{"compound": "amorphous SiO2 with 4.1 F/nm²", "system": "ligand transfer F* + HCOOH → HCOO* + HF, which hands HCOO to a top Si atom (originally bonded to 3 O and 1 F), 1.45 nm² supercell", "method": "RPBE//r2SCAN+rVV10", "remark": "r2SCAN+rVV10 missed its lab check on barriers; one patch of a glass that a learned potential made; the surface is metastable, as it has a lower form", "intrinsic activation energy (relative to the adsorbed reactant) [eV]": 0.94, "ETS relative to the separated reactants [eV]": 1.15, "reverse barrier from the adsorbed products [eV]": 0.56, "overall barrier including desorption (largest rise from any state to a later one) [eV]": 1.15}